{"compound": "CaC2", "space_group": "I4/mmm", "system": "at 4 GPa", "method": "GW (G0W0@PBE)", "computed bandgap [eV]": 2.7}
{"compound": "Co1 Mn1 Pt1 Ti1", "space_group": "Pmmm", "method": "MACE-MPA-0 (machine-learned potential)", "remark": "without LO-TO splitting", "highest-frequency Γ mode without LO–TO splitting [cm⁻¹]": 273}
{"compound": "Te2 Tl1", "space_group": "C2/m", "method": "r2SCAN", "atomic volume [Å^3/atom]": 35}
{"compound": "Co3 Ge2 S2", "space_group": "R-3m", "system": "shear strain of +6.75% between the [0001] and [1-100] directions", "method": "PBEsol", "computed bandgap [eV]": 0.0}
{"compound": "cadmium cyanamide", "space_group": "R-3m", "method": "RPA@r²SCAN", "E_f [eV per atom]": 0.1}
{"compound": "Au3 Sb2", "space_group": "Ibam", "method": "HSE06", "average DOS within approximately ±0.2 eV of the Fermi level [states/eV per atom]": 0.338}
{"compound": "IrNi3Co6Al2", "space_group": "P3m1", "method": "HSE06", "remark": "doubtful: it includes the strain energy of another functional's geometry", "E_f [eV per atom]": -0.2}
{"compound": "Ag1 Fe8", "space_group": "I4/mmm", "method": "r2SCAN", "average DOS within approximately ±0.2 eV of the Fermi level [states/eV per atom]": 0.637, "spin polarization ratio near the Fermi energy [%]": -61.48, "highest spin moment of any atom [μ_B]": 2.745}
{"compound": "CaHfN2", "space_group": "P4/nmm", "method": "LDA", "remark": "doubtful: it includes the strain energy of another functional's geometry", "E_f [eV per atom]": -1.8}
{"compound": "ordered Cd0.75Hg0.25Se0.25S0.75", "space_group": "Imm2", "method": "GW (G0W0@r²SCAN)", "computed bandgap [eV]": 1.2}
{"compound": "As1 Bi1 Hf2", "space_group": "R-3m", "method": "PET-MAD-S 1.6 (machine-learned potential)", "second-order elastic constant C44 [GPa]": 57.21, "νH": 0.313, "aggregate compressional wave velocity VP [km/s]": 3.623, "speed of sound (shear waves, polycrystal) [km/s]": 1.891, "θD from elastic constants [K]": 223.1}
{"compound": "Ba2 Bi1 O6 Zr1", "space_group": "P21/c", "method": "SevenNet-l3i5 (machine-learned potential)", "remark": "doubtful", "bulk elastic modulus [GPa]": 129}
{"compound": "Zr3Ti3GaBi2", "space_group": "P-62m", "system": "+0.8% biaxial strain in the (0001) plane", "method": "PBEsol", "average DOS within approximately ±0.2 eV of the Fermi level [states/eV per atom]": 0.421, "strain energy Es [meV/atom]": 1.561, "average in-plane normal stress (+ tensile, − compressive) [GPa]": 1.513}
{"compound": "SrCoZnGa2", "space_group": "P4/mmm", "method": "MACE-MPA-0 (machine-learned potential)", "bulk elastic modulus [GPa]": 68}
{"compound": "Nb1 S3 Se1 W1", "space_group": "P3m1", "method": "GFN1-xTB (tight binding)", "remark": "doubtful: it relaxed to a cell whose proportions differ from the given one's by over 8%", "atomic volume [Å^3/atom]": 17}
{"compound": "CrFBr2", "space_group": "Immm", "system": "on the lattice of CrFCl2", "method": "rev-vdW-DF2", "highest spin moment of any atom [μ_B]": 2.817, "MAE per atom (> 0 for easy axis) [meV/atom]": 0.024, "uniaxial magnetocrystalline anisotropy constant Ku (positive for easy axis) [MJ/m³]": 0.208, "orbital magnetic moment of the most magnetic element [μ_B]": -0.002}